Calculated properties

r2SCAN+rVV10 run on Ce(001) deposited on LiYF4(101) finished: interfacial spacing d = 1.93 Å
DFT (r2SCAN) run on Be on Ge(001) finished: γ_int = 1.57 J/m^2
HSE06 + SOC run on Si1−xGex (x = 0.875)/Si1−xGex (x = 0.15625) heterojunction, strained to Si0.5Ge0.5 (001) finished: CBO (second layer relative to the first layer) = -0.513 eV, VBO (first layer relative to the second layer) = 0.585 eV, theoretical band gap E_g of the first layer = 0.777 eV, theoretical band gap E_g of the second layer = 0.849 eV
r2SCAN+rVV10 run on film of hexagonal Ti2AlN(10-10) on cubic GaSb(110) (remark: this method failed a lab check: work of separation) finished: separation work = 1.11 J/m^2
HSE06 + SOC run on In0.1875Ga0.8125As/In0.125Al0.875P on GaAs(001) finished: CBO (second layer relative to the first layer) = -0.00436 eV, VBO (first layer relative to the second layer) = 0.919 eV, theoretical band gap E_g of the first layer = 1.03 eV, theoretical band gap E_g of the second layer = 1.95 eV
r2SCAN+rVV10 run on film of cubic Th(100) on orthorhombic Ta3N5(001) (remark: this method failed a lab check: work of separation) finished: separation work = 3.37 J/m^2
r2SCAN+rVV10 run on film of cubic Pb(111) on cubic MgO(100) finished: shortest nearest-neighbor distance across the interface = 3.12 Å, interface dipole potential step ΔV = 0.748 eV
r2SCAN+rVV10 run on film of cubic CaS(100) on cubic ZrOS(100) finished: separation work = 1.37 J/m^2, shortest nearest-neighbor distance across the interface = 2.41 Å, interface dipole potential step ΔV = -0.150 eV
r2SCAN+rVV10 with HSE06 band edges run on monoclinic HfSe3(001) with a monoclinic ZrSe3(001) overlayer finished: VBO (film relative to the substrate) = -0.0183 eV, CBO (film relative to the substrate) = 0.102 eV
r2SCAN+rVV10 run on Pm-3m YbHg(111) on F-43m AlSb(111)A, fit 3 finished: shortest nearest-neighbor distance across the interface = 2.91 Å, interface dipole potential step ΔV = -1.40 eV
DFT (r2SCAN) run on C2HfW in #194 finished: cell volume per atom = 11 Å³ per atom
r2SCAN+rVV10 run on film of cubic SrF2(110) on rhombohedral KPrS2(10-14), fit 2 finished: separation work = 0.814 J/m^2, shortest nearest-neighbor distance across the interface = 2.46 Å, interface dipole potential step ΔV = -1.02 eV
r2SCAN+rVV10 with HSE06 band edges run on tetragonal AgTcO4(001) with a monoclinic BiVO4(010) overlayer finished: VBO (film relative to the substrate) = 0.124 eV, CBO (film relative to the substrate) = 0.747 eV
r2SCAN+rVV10 with HSE06 band edges run on MoO3/PbI2 vdW heterojunction (remark: unreliable, as it has next to no gap; this method failed a lab check: barrier for holes) finished: VBO (bottom layer relative to the top layer) = 2.36 eV
r2SCAN+rVV10 run on film of cubic Xe(111) on tetragonal BaAu2O4(110) finished: separation work = 0.106 J/m^2, shortest nearest-neighbor distance across the interface = 2.81 Å, interface dipole potential step ΔV = -0.873 eV
DFT (r2SCAN) run on MgTi2O4 in P41212 finished: max. atomic moment = 0.65 μB, magnetic polarization J = 0.00 T, E(lowest non-FM order) − E(FM) = -12 meV per magnetic atom
r2SCAN+rVV10 run on film of cubic MgAg(110) on cubic ZnS(110) (remark: this method failed a lab check: work of separation) finished: separation work = 0.881 J/m^2
r2SCAN+rVV10 run on R-3m Tl2O(0001) on P-3m1 BaMg2As2(0001) finished: separation work = 0.435 J/m^2, shortest nearest-neighbor distance across the interface = 3.05 Å, interface dipole potential step ΔV = 0.103 eV
r2SCAN+rVV10 run on film of cubic LaS(100) on cubic Ag(100) finished: separation work = 1.31 J/m^2, shortest nearest-neighbor distance across the interface = 3.41 Å, contact potential difference Φ(film) − Φ(substrate) = -2.25 eV
r2SCAN+rVV10 run on P4/mmm MnGa(001) on I41/amd TiO2(112) (remark: this method failed a lab check: work of separation) finished: separation work = 1.87 J/m^2
r2SCAN+rVV10 run on film of cubic KZnF3(110) on rhombohedral LiRhO2(10-14) finished: separation work = 0.736 J/m^2, shortest nearest-neighbor distance across the interface = 2.07 Å, interface dipole potential step ΔV = -0.243 eV
r2SCAN+rVV10 run on film of cubic NaCl(100) on orthorhombic Bi2MoO6(100), fit 2 finished: separation work = 0.552 J/m^2, shortest nearest-neighbor distance across the interface = 2.22 Å, interface dipole potential step ΔV = -0.923 eV
r2SCAN+rVV10 run on film of orthorhombic NaMgF3(010) on rhombohedral La4Ti3O12(10-14) finished: separation work = 1.06 J/m^2, shortest nearest-neighbor distance across the interface = 1.93 Å, interface dipole potential step ΔV = -0.299 eV
r2SCAN+rVV10 with HSE06 band edges run on SiC(110) (F-43m) with a cubic BeSe(110) overlayer finished: VBO (film relative to the substrate) = 0.834 eV, CBO (film relative to the substrate) = 1.95 eV
DFT (r2SCAN) run on CLuSiTc2 in #63 finished: shear modulus G = 81 GPa, Young's modulus E = 212 GPa
r2SCAN+rVV10 run on film of cubic CaS(100) on cubic NiO(100) finished: separation work = 0.722 J/m^2, shortest nearest-neighbor distance across the interface = 2.60 Å, interface dipole potential step ΔV = -0.878 eV
DFT (r2SCAN) run on Al3NiSi2Y3 in #189, (11-20) surface, without spin polarization finished: surface energy per unit area = 1.3 J/m^2
r2SCAN+rVV10 run on film of monoclinic LaTaO4(001) on monoclinic Ta2O5(100) finished: separation work = 1.21 J/m^2, shortest nearest-neighbor distance across the interface = 2.03 Å
r2SCAN+rVV10 with HSE06 band edges run on tetragonal HfO2(001) with a tetragonal Zr3GeO8(001) overlayer finished: VBO (film relative to the substrate) = 0.000572 eV, CBO (film relative to the substrate) = -0.589 eV
r2SCAN+rVV10 run on film of trigonal NiTe2(0001) on hexagonal ZnO(0001)A finished: shortest nearest-neighbor distance across the interface = 1.98 Å, interface dipole potential step ΔV = -0.342 eV
DFT (r2SCAN) run on AlBaCuS7Si2 in #144 finished: heat of formation = -1.1 eV/atom
r2SCAN+rVV10 run on film of cubic ZrC(100) on cubic BaSe(100), fit 2 finished: shortest nearest-neighbor distance across the interface = 2.98 Å, interface dipole potential step ΔV = 0.640 eV